First-principles data

Compound & Symmetry & Method & Result \\
\hline
Ga$_{12}$PdMg$_3$ & P4/mmm & r2SCAN meta-GGA & unscreened plasma energy of free electrons 8.03 eV; least unscreened plasma energy over polarisations 7.43 eV; lowest plasmon 13.71 eV; plasmonic quality −ε1/ε2 at 633 nm 1.8; sunlight absorbed by an opaque piece 14 %; daylight through a 10 nm film 12 % \\
Al$_4$Sr$_3$Ge$_2$ & P$\bar{6}$2m & r2SCAN meta-GGA & unscreened plasma energy of free electrons 3.49 eV; least unscreened plasma energy over polarisations 3.00 eV; lowest plasmon 13.34 eV; sunlight absorbed by an opaque piece 40 %; daylight through a 10 nm film 20 %; width of hyperbolic range 0.00 eV \\
RhRu$_3$Y$_2$Si$_4$ & P$\bar{4}$m2 & r2SCAN meta-GGA & unscreened plasma energy of free electrons 4.53 eV; least unscreened plasma energy over polarisations 4.06 eV; lowest plasmon 18.08 eV; sunlight absorbed by an opaque piece 47 %; daylight through a 10 nm film 28 %; width of hyperbolic range 0.00 eV \\
La4SeS3 & Pm-3m & r2SCAN+rVV10 & unscreened plasma energy of free electrons 5.70 eV; lowest plasmon 11.75 eV; plasmonic quality −ε1/ε2 at 633 nm 1.4; sunlight absorbed by an opaque piece 38 %; daylight through a 10 nm film 76 %; mean interband ε2 from 800 to 2500 nm 3.6 \\
ZrScY$_2$As$_4$ & P2/m & r2SCAN meta-GGA & unscreened plasma energy of free electrons 3.89 eV; least unscreened plasma energy over polarisations 3.83 eV; lowest plasmon 17.00 eV; sunlight absorbed by an opaque piece 60 %; daylight through a 10 nm film 34 %; width of hyperbolic range 0.00 eV \\
Sn$_4$AlPt$_2$ & R$\bar{3}$m & r2SCAN meta-GGA & unscreened plasma energy of free electrons 4.40 eV; least unscreened plasma energy over polarisations 3.75 eV; lowest plasmon 14.36 eV; sunlight absorbed by an opaque piece 36 %; daylight through a 10 nm film 13 %; width of hyperbolic range 0.00 eV \\
CoHfBC & P4/nmm & r2SCAN meta-GGA & unscreened plasma energy of free electrons 3.03 eV; least unscreened plasma energy over polarisations 2.90 eV; lowest plasmon 9.75 eV; plasmonic quality −ε1/ε2 at 633 nm 0.05; sunlight absorbed by an opaque piece 46 %; daylight through a 10 nm film 24 % \\
AuPd$_2$Mg$_8$ & Immm & r2SCAN meta-GGA & unscreened plasma energy of free electrons 5.81 eV; least unscreened plasma energy over polarisations 4.69 eV; lowest plasmon 11.46 eV; plasmonic quality −ε1/ε2 at 633 nm 1.3; sunlight absorbed by an opaque piece 23 %; daylight through a 10 nm film 31 % \\
CoW$_2$ & I4/mcm & r2SCAN meta-GGA & unscreened plasma energy of free electrons 3.30 eV; least unscreened plasma energy over polarisations 3.00 eV; lowest plasmon 22.10 eV; sunlight absorbed by an opaque piece 41 %; daylight through a 10 nm film 14 %; width of hyperbolic range 0.00 eV \\
SnGa$_4$In$_4$ & I4/mmm & r2SCAN meta-GGA & unscreened plasma energy of free electrons 9.71 eV; least unscreened plasma energy over polarisations 9.60 eV; lowest plasmon 12.22 eV; plasmonic quality −ε1/ε2 at 633 nm 2.3; sunlight absorbed by an opaque piece 11 %; daylight through a 10 nm film 11 % \\
MgZr2Zn2 & Cmmm & r2SCAN meta-GGA & unscreened plasma energy of free electrons 3.40 eV; least unscreened plasma energy over polarisations 3.02 eV; lowest plasmon 14.75 eV; plasmonic quality −ε1/ε2 at 633 nm 0.17; sunlight absorbed by an opaque piece 43 %; daylight through a 10 nm film 24 % \\
Sc4RuCu & P4/mmm & r2SCAN meta-GGA & unscreened plasma energy of free electrons 2.88 eV; least unscreened plasma energy over polarisations 2.76 eV; lowest plasmon 12.76 eV; plasmonic quality −ε1/ε2 at 633 nm 0.20; sunlight absorbed by an opaque piece 45 %; daylight through a 10 nm film 38 % \\